- cobalt chromate (CoCrO4) in Pnma: r²SCAN+U shear modulus G 22.7 GPa, modulus of elasticity in tension 56.3 GPa, Poisson ratio 0.24, density 3.88 g/cm³, bulk modulus under hydrostatic loading 36.4 GPa, universal anisotropy index (5G_V/GR + KV/KR − 6) 1.6; vs experiment: CoCrO4 (phase not stated): density = 4 g/cm³ (298 K)
- MnGaSn in I4/mmm: DFT (r2SCAN) shear modulus G 38.3 GPa, modulus of elasticity in tension 96.5 GPa, Poisson ratio 0.26, density 7.13 g/cm³, bulk modulus under hydrostatic loading 65.8 GPa, universal anisotropy index (5G_V/GR + KV/KR − 6) 0.22
- Mg3HgS4 in P-43m: DFT (r2SCAN) shear modulus G 19.3 GPa, modulus of elasticity in tension 52.2 GPa, Poisson ratio 0.35, density 3.56 g/cm³, bulk modulus under hydrostatic loading 59.3 GPa, universal anisotropy index (5G_V/GR + KV/KR − 6) 1.3
- Pt3Pd3Mg2 in Pmmm: DFT (r2SCAN) shear modulus G 55.5 GPa, modulus of elasticity in tension 150 GPa, Poisson ratio 0.35, density 13 g/cm³, bulk modulus under hydrostatic loading 172 GPa, universal anisotropy index (5G_V/GR + KV/KR − 6) 0.95